Computed values

Experiment gives unstrained ZnO (zinc blende, F-43m) a band gap of 3.27 eV. When ZnO (F-43m) (+0.75% biaxial strain in the (001) plane) is calculated with GW (G0W0 from PBE), the theoretical smallest direct gap is 1.771 eV. We ran DFT (PBE) on Al$_{2}$PSb (P3m1) (P = 2 GPa) and found that its hole mass (harmonic mean over directions) is 0.270 m_e. When PdB (Pnma) is calculated with WC, the density of states within about 0.2 eV of the Fermi level is 0.379 states/eV per atom. We ran DFT (PBEsol) on AlCuIr$_{2}$ (P3m1) and found that its density is 14.63 g/cm³, its mean distance to the nearest neighbour is 2.579 Å, its lattice constant a is 2.724 Å, its lattice constant c is 8.388 Å and its mean distance from the Ir site to its 12 nearest neighbours is 2.694 Å.